Relaxed structures from a DFT study of P on C's site at the C core of the Lomer edge dislocation in SiC (F-43m)

They can include metastable forms and reference structures, such as a clean host or a free molecule. Learned potentials proposed many of the starting structures, and made any amorphous part.

The defect in the dipole's cell (C279PSi280, charge -1), relaxed in r2SCAN:
560
Lattice="15.3561 -15.482 -1.5404 15.3562 15.482 1.5401 0 0 12.3218" pbc="T T T"
Si 15.323 -13.816 0.001
C 16.971 -12.725 0.001
C 13.924 -12.646 0.001
Si 15.751 -9.394 0.001
Si 18.828 -9.447 0
Si 12.741 -9.313 0
Si 9.728 -9.202 0
C 20.428 -8.362 -0.001
C 14.278 -8.263 0
C 17.314 -8.307 0
C 8.185 -8.193 0
C 11.27 -8.205 0
Si 6.649 -5.16 0
Si 9.727 -5.159 0
Si 12.736 -5.069 0
Si 15.731 -4.989 0
Si 18.81 -4.96 -0.002
Si 21.932 -4.925 -0.016
Si 25.109 -4.907 0.001
C 8.187 -4.176 0
C 5.178 -4.058 0
C 11.197 -4.058 0
C 14.164 -3.906 0
C 17.211 -3.862 0
C 20.324 -3.802 -0.002
C 26.771 -3.826 -0.022
C 23.496 -3.732 -0.019
Si 7.041 -1.038 0
Si 9.341 -1.038 0
Si 4.182 -0.675 0
Si 12.202 -0.676 -0.001
Si 1.134 -0.581 -0.001
Si 15.251 -0.584 -0.001
Si 18.35 -0.52 -0.002
Si 28.753 -0.514 -0.011
Si 21.538 -0.37 -0.008
C 15.074 -14.902 1.542
Si 14.081 -11.555 1.543
Si 17.127 -11.63 1.542
C 18.759 -10.564 1.542
C 15.668 -10.487 1.541
C 12.681 -10.369 1.541
Si 8.186 -7.18 1.54
Si 11.273 -7.183 1.54
Si 14.289 -7.193 1.54
Si 17.323 -7.194 1.541
Si 20.426 -7.214 1.541
Si 23.535 -7.218 1.54
C 6.639 -6.175 1.54
C 9.733 -6.175 1.54
C 12.778 -6.117 1.54
C 15.787 -6.083 1.541
C 18.862 -6.082 1.541
C 21.976 -6.054 1.54
Si 8.189 -3.173 1.54
Si 5.254 -3.015 1.54
Si 11.126 -3.014 1.54
Si 14.039 -2.819 1.54
Si 17.081 -2.758 1.54
Si 27.012 -2.798 1.539
Si 20.194 -2.677 1.541
Si 23.274 -2.669 1.539
C 6.774 -2.048 1.54
C 9.604 -2.048 1.54
C 3.935 -1.756 1.541
C 12.446 -1.758 1.54
C 15.462 -1.671 1.54
C 18.542 -1.614 1.54
C 28.566 -1.61 1.541
C 21.703 -1.498 1.54
P 25.238 -1.496 1.54
Si 6.239 1.436 1.541
Si 10.144 1.433 1.539
Si 3.053 1.599 1.542
Si 13.328 1.597 1.539
Si 16.414 1.661 1.539
Si 19.434 1.757 1.54
Si 27.663 1.782 1.541
Si 22.256 2.086 1.541
Si 24.837 2.105 1.54
C 8.185 2.406 1.54
C 4.78 2.653 1.542
C 11.597 2.654 1.538
C 14.763 2.756 1.538
C 17.816 2.828 1.539
C 20.702 3.045 1.54
C 26.392 3.058 1.54
C 23.541 3.329 1.54
Si 6.62 5.937 1.54
Si 9.75 5.936 1.539
Si 12.901 6.032 1.538
Si 15.982 6.079 1.539
Si 18.99 6.16 1.54
Si 21.997 6.278 1.54
C 8.185 7.103 1.539
C 11.297 7.123 1.538
C 14.418 7.172 1.538
C 17.453 7.216 1.54
C 20.457 7.277 1.54
Si 18.997 10.41 1.54
Si 12.927 10.497 1.523
Si 16.003 10.487 1.539
C 14.522 11.618 1.539
C 17.568 11.577 1.541
Si 15.324 -13.814 3.084
C 16.972 -12.724 3.082
C 13.929 -12.639 3.087
Si 15.751 -9.394 3.082
Si 18.828 -9.447 3.082
Si 12.741 -9.312 3.081
Si 9.728 -9.201 3.081
C 20.429 -8.362 3.082
C 14.279 -8.262 3.081
C 17.314 -8.307 3.082
C 8.185 -8.192 3.08
C 11.27 -8.205 3.08
Si 6.649 -5.16 3.08
Si 9.727 -5.159 3.08
Si 12.737 -5.069 3.08
Si 15.732 -4.989 3.081
Si 18.811 -4.96 3.083
Si 21.932 -4.924 3.096
Si 25.11 -4.906 3.078
C 8.187 -4.176 3.08
C 5.178 -4.057 3.081
C 11.197 -4.058 3.08
C 14.165 -3.906 3.08
C 17.212 -3.862 3.081
C 20.324 -3.802 3.083
C 26.771 -3.825 3.101
C 23.497 -3.732 3.097
Si 7.041 -1.038 3.081
Si 9.341 -1.038 3.08
Si 4.182 -0.675 3.082
Si 12.202 -0.676 3.08
Si 1.135 -0.581 3.083
Si 15.251 -0.584 3.081
Si 18.35 -0.52 3.082
Si 28.753 -0.513 3.092
Si 21.538 -0.371 3.088
C 5.898 0.377 3.082
C 10.481 0.376 3.079
C 2.802 0.516 3.082
C 13.579 0.515 3.079
C 16.665 0.576 3.08
C 19.761 0.671 3.08
C 27.362 0.706 3.106
C 22.731 1.067 3.086
C 24.367 1.12 3.102
Si 8.187 3.576 3.08
Si 4.909 3.76 3.082
Si 11.467 3.76 3.079
Si 14.606 3.848 3.079
Si 17.654 3.913 3.08
Si 20.605 4.098 3.081
Si 26.482 4.112 3.083
Si 23.538 4.296 3.082
C 6.594 4.778 3.081
C 9.777 4.778 3.079
C 12.97 4.918 3.079
C 16.066 4.99 3.079
C 19.051 5.106 3.08
C 22.008 5.274 3.08
C 25.073 5.273 3.081
Si 11.295 8.269 3.079
Si 14.409 8.279 3.079
Si 17.443 8.283 3.08
Si 20.456 8.297 3.08
C 9.738 9.435 3.079
C 12.867 9.396 3.08
C 15.944 9.397 3.08
C 18.952 9.365 3.08
Si 14.672 12.719 3.08
Si 17.701 12.661 3.081
C 16.281 13.815 3.081
Si 25.607 -0.221 3.271
C 15.071 -14.901 4.622
Si 14.083 -11.552 4.626
Si 17.128 -11.63 4.623
C 18.76 -10.564 4.623
C 15.669 -10.485 4.623
C 12.682 -10.366 4.623
Si 8.185 -7.179 4.62
Si 11.274 -7.182 4.62
Si 14.29 -7.191 4.621
Si 17.325 -7.193 4.623
Si 20.427 -7.214 4.626
Si 23.539 -7.216 4.622
C 6.638 -6.174 4.621
C 9.734 -6.175 4.62
C 12.779 -6.116 4.62
C 15.789 -6.083 4.621
C 18.865 -6.082 4.623
C 21.977 -6.057 4.63
Si 8.189 -3.173 4.621
Si 5.251 -3.015 4.621
Si 11.128 -3.014 4.62
Si 14.044 -2.819 4.621
Si 17.096 -2.757 4.621
Si 20.246 -2.669 4.623
Si 26.846 -2.666 4.63
Si 23.516 -2.535 4.626
C 6.772 -2.048 4.621
C 9.605 -2.049 4.62
C 3.93 -1.757 4.621
C 12.448 -1.759 4.62
C 15.469 -1.671 4.62
C 18.563 -1.615 4.621
C 28.534 -1.609 4.623
C 21.77 -1.484 4.622
Si 6.239 1.436 4.622
Si 10.144 1.433 4.62
Si 3.054 1.6 4.623
Si 13.328 1.597 4.62
Si 16.414 1.661 4.621
Si 19.432 1.758 4.622
Si 27.673 1.79 4.644
Si 22.25 2.088 4.626
Si 24.828 2.131 4.647
C 8.185 2.406 4.62
C 4.781 2.653 4.622
C 11.597 2.654 4.619
C 14.763 2.757 4.619
C 17.814 2.829 4.619
C 20.698 3.049 4.622
C 26.394 3.065 4.627
C 23.529 3.342 4.629
Si 6.621 5.938 4.621
Si 9.751 5.936 4.62
Si 12.901 6.032 4.62
Si 15.981 6.079 4.62
Si 18.99 6.161 4.62
Si 21.997 6.279 4.621
C 8.185 7.103 4.621
C 11.297 7.123 4.62
C 14.418 7.172 4.621
C 17.453 7.216 4.62
C 20.456 7.277 4.62
Si 18.996 10.411 4.621
Si 12.927 10.498 4.636
Si 16.004 10.487 4.622
C 14.522 11.618 4.622
C 17.568 11.577 4.621
C 25.332 -1.47 4.663
Si 15.32 -13.814 6.162
C 16.971 -12.724 6.162
C 13.923 -12.644 6.162
Si 15.753 -9.392 6.162
Si 18.83 -9.447 6.163
Si 12.742 -9.309 6.161
Si 9.728 -9.197 6.161
C 20.43 -8.362 6.164
C 14.28 -8.26 6.162
C 17.316 -8.306 6.163
C 8.184 -8.19 6.161
C 11.271 -8.202 6.161
Si 6.648 -5.159 6.161
Si 9.727 -5.159 6.161
Si 12.738 -5.068 6.161
Si 15.736 -4.988 6.162
Si 18.822 -4.954 6.162
Si 21.961 -4.894 6.163
Si 25.116 -4.89 6.16
C 8.187 -4.176 6.161
C 5.177 -4.058 6.161
C 11.198 -4.058 6.161
C 14.167 -3.906 6.161
C 17.219 -3.862 6.161
C 20.34 -3.796 6.162
C 26.748 -3.795 6.161
C 23.542 -3.697 6.16
Si 7.041 -1.038 6.161
Si 9.34 -1.038 6.161
Si 4.18 -0.675 6.162
Si 12.203 -0.676 6.16
Si 1.128 -0.581 6.162
Si 15.254 -0.584 6.161
Si 18.356 -0.52 6.162
Si 28.739 -0.512 6.165
Si 21.548 -0.369 6.164
Si 25.54 -0.361 6.191
C 5.898 0.376 6.162
C 10.481 0.375 6.16
C 2.8 0.516 6.163
C 13.58 0.515 6.159
C 16.667 0.575 6.16
C 19.761 0.673 6.16
C 27.337 0.686 6.167
C 22.726 1.07 6.162
C 24.366 1.078 6.165
Si 8.188 3.576 6.161
Si 4.91 3.76 6.163
Si 11.467 3.76 6.159
Si 14.606 3.848 6.16
Si 17.653 3.914 6.16
Si 20.603 4.1 6.162
Si 26.482 4.117 6.167
Si 23.535 4.304 6.168
C 6.595 4.778 6.162
C 9.777 4.777 6.16
C 12.97 4.918 6.159
C 16.066 4.99 6.16
C 19.05 5.108 6.161
C 22.004 5.278 6.164
C 25.072 5.278 6.163
Si 11.294 8.271 6.162
Si 14.409 8.278 6.164
Si 17.443 8.283 6.161
Si 20.455 8.298 6.161
C 9.739 9.44 6.161
C 12.869 9.39 6.17
C 15.943 9.397 6.162
C 18.951 9.366 6.161
Si 14.641 12.722 6.163
Si 17.692 12.662 6.162
C 16.269 13.814 6.162
C 15.07 -14.902 7.702
Si 14.083 -11.552 7.698
Si 17.127 -11.63 7.702
C 18.759 -10.565 7.702
C 15.669 -10.485 7.701
C 12.682 -10.366 7.7
Si 8.185 -7.179 7.702
Si 11.274 -7.181 7.702
Si 14.291 -7.191 7.702
Si 17.328 -7.191 7.702
Si 20.434 -7.207 7.702
Si 23.542 -7.21 7.701
C 6.638 -6.174 7.702
C 9.734 -6.174 7.702
C 12.779 -6.116 7.702
C 15.791 -6.082 7.702
C 18.869 -6.079 7.702
C 21.987 -6.043 7.701
Si 8.189 -3.173 7.701
Si 5.251 -3.015 7.702
Si 11.128 -3.014 7.701
Si 14.045 -2.819 7.701
Si 17.099 -2.757 7.701
Si 20.254 -2.666 7.702
Si 26.832 -2.668 7.7
Si 23.534 -2.536 7.7
C 6.772 -2.048 7.701
C 9.605 -2.049 7.701
C 3.929 -1.757 7.702
C 12.449 -1.759 7.701
C 15.47 -1.672 7.701
C 18.566 -1.615 7.701
C 28.527 -1.61 7.701
C 21.776 -1.483 7.701
C 25.314 -1.481 7.701
Si 6.239 1.436 7.702
Si 10.145 1.433 7.7
Si 3.052 1.599 7.702
Si 13.329 1.596 7.7
Si 16.415 1.661 7.7
Si 19.433 1.758 7.701
Si 27.658 1.772 7.702
Si 22.251 2.088 7.701
Si 24.832 2.1 7.701
C 8.185 2.406 7.701
C 4.781 2.653 7.702
C 11.597 2.653 7.699
C 14.763 2.756 7.699
C 17.815 2.829 7.7
C 20.699 3.049 7.701
C 26.389 3.058 7.701
C 23.539 3.33 7.701
Si 6.622 5.938 7.702
Si 9.751 5.936 7.701
Si 12.9 6.032 7.7
Si 15.981 6.079 7.701
Si 18.988 6.162 7.701
Si 21.994 6.284 7.701
C 8.187 7.103 7.702
C 11.297 7.123 7.701
C 14.418 7.171 7.702
C 17.452 7.217 7.701
C 20.454 7.28 7.702
Si 18.994 10.411 7.702
Si 12.909 10.524 7.703
Si 15.998 10.49 7.702
C 14.515 11.621 7.702
C 17.565 11.577 7.702
Si 15.323 -13.814 9.239
C 16.972 -12.724 9.242
C 13.929 -12.639 9.237
Si 15.752 -9.394 9.242
Si 18.829 -9.447 9.241
Si 12.741 -9.312 9.241
Si 9.728 -9.201 9.241
C 20.429 -8.363 9.239
C 14.279 -8.262 9.242
C 17.315 -8.307 9.242
C 8.185 -8.192 9.242
C 11.271 -8.204 9.241
Si 6.648 -5.159 9.242
Si 9.727 -5.158 9.242
Si 12.738 -5.068 9.242
Si 15.736 -4.988 9.242
Si 18.822 -4.954 9.241
Si 21.961 -4.894 9.239
Si 25.116 -4.89 9.24
C 8.187 -4.176 9.242
C 5.177 -4.057 9.242
C 11.198 -4.058 9.241
C 14.167 -3.906 9.242
C 17.218 -3.861 9.242
C 20.34 -3.796 9.241
C 26.748 -3.795 9.239
C 23.541 -3.697 9.241
Si 7.04 -1.038 9.241
Si 9.34 -1.038 9.241
Si 4.18 -0.676 9.242
Si 12.203 -0.676 9.241
Si 1.128 -0.581 9.241
Si 15.254 -0.584 9.241
Si 18.356 -0.52 9.241
Si 28.738 -0.512 9.238
Si 21.547 -0.369 9.238
Si 25.54 -0.361 9.211
C 5.898 0.376 9.242
C 10.481 0.375 9.24
C 2.8 0.516 9.243
C 13.58 0.515 9.239
C 16.667 0.575 9.24
C 19.761 0.673 9.24
C 27.337 0.685 9.237
C 22.725 1.07 9.24
C 24.366 1.078 9.237
Si 8.188 3.576 9.241
Si 4.91 3.76 9.242
Si 11.467 3.759 9.239
Si 14.606 3.847 9.24
Si 17.654 3.913 9.24
Si 20.603 4.1 9.241
Si 26.482 4.117 9.236
Si 23.535 4.304 9.235
C 6.595 4.777 9.242
C 9.777 4.777 9.24
C 12.97 4.918 9.239
C 16.066 4.989 9.24
C 19.05 5.107 9.241
C 22.004 5.278 9.239
C 25.072 5.278 9.239
Si 11.293 8.275 9.24
Si 14.405 8.284 9.24
Si 17.441 8.284 9.241
Si 20.454 8.298 9.242
C 9.741 9.442 9.24
C 12.863 9.402 9.24
C 15.941 9.398 9.241
C 18.95 9.366 9.242
Si 14.635 12.724 9.241
Si 17.69 12.662 9.242
C 16.266 13.813 9.242
C 25.331 -1.47 10.739
C 15.073 -14.902 10.783
Si 14.081 -11.555 10.781
Si 17.127 -11.63 10.782
C 18.759 -10.565 10.782
C 15.668 -10.487 10.783
C 12.681 -10.369 10.781
Si 8.186 -7.18 10.782
Si 11.273 -7.183 10.782
Si 14.289 -7.192 10.782
Si 17.325 -7.193 10.781
Si 20.427 -7.214 10.777
Si 23.538 -7.216 10.779
C 6.639 -6.175 10.782
C 9.734 -6.175 10.782
C 12.778 -6.117 10.782
C 15.788 -6.083 10.782
C 18.864 -6.082 10.78
C 21.976 -6.057 10.772
Si 8.189 -3.173 10.782
Si 5.251 -3.015 10.782
Si 11.128 -3.014 10.781
Si 14.044 -2.819 10.782
Si 17.096 -2.757 10.782
Si 20.245 -2.669 10.78
Si 26.845 -2.667 10.77
Si 23.516 -2.536 10.775
C 6.772 -2.048 10.782
C 9.605 -2.049 10.781
C 3.93 -1.757 10.782
C 12.448 -1.759 10.781
C 15.469 -1.671 10.781
C 18.563 -1.614 10.781
C 28.533 -1.61 10.779
C 21.77 -1.484 10.78
Si 6.239 1.436 10.782
Si 10.144 1.433 10.781
Si 3.053 1.599 10.782
Si 13.328 1.597 10.78
Si 16.414 1.661 10.78
Si 19.432 1.758 10.78
Si 27.672 1.789 10.759
Si 22.25 2.088 10.777
Si 24.828 2.131 10.755
C 8.185 2.406 10.781
C 4.781 2.653 10.783
C 11.596 2.654 10.779
C 14.763 2.756 10.78
C 17.814 2.828 10.78
C 20.698 3.048 10.781
C 26.394 3.064 10.775
C 23.529 3.342 10.773
Si 6.622 5.938 10.781
Si 9.751 5.936 10.78
Si 12.9 6.032 10.779
Si 15.981 6.078 10.779
Si 18.99 6.161 10.782
Si 21.997 6.279 10.781
C 8.187 7.103 10.78
C 11.297 7.123 10.779
C 14.418 7.17 10.778
C 17.452 7.216 10.781
C 20.456 7.277 10.782
Si 18.994 10.412 10.782
Si 12.909 10.524 10.778
Si 15.998 10.49 10.781
C 14.515 11.621 10.781
C 17.565 11.577 10.782
Si 25.606 -0.221 12.131
C 5.898 0.377 12.323
C 10.481 0.376 12.321
C 2.802 0.516 12.323
C 13.579 0.515 12.32
C 16.665 0.576 12.32
C 19.761 0.671 12.32
C 27.362 0.706 12.299
C 22.731 1.068 12.317
C 24.367 1.12 12.299
Si 8.187 3.576 12.321
Si 4.909 3.76 12.323
Si 11.467 3.76 12.32
Si 14.606 3.847 12.32
Si 17.654 3.913 12.321
Si 20.605 4.098 12.322
Si 26.482 4.112 12.319
Si 23.538 4.296 12.321
C 6.595 4.778 12.322
C 9.777 4.777 12.32
C 12.97 4.918 12.319
C 16.066 4.99 12.32
C 19.051 5.106 12.322
C 22.008 5.273 12.322
C 25.073 5.273 12.321
Si 11.294 8.271 12.319
Si 14.409 8.278 12.316
Si 17.443 8.283 12.321
Si 20.456 8.297 12.322
C 9.738 9.439 12.32
C 12.869 9.39 12.311
C 15.943 9.397 12.32
C 18.951 9.365 12.322
Si 14.641 12.722 12.319
Si 17.692 12.662 12.322
C 16.268 13.814 12.322
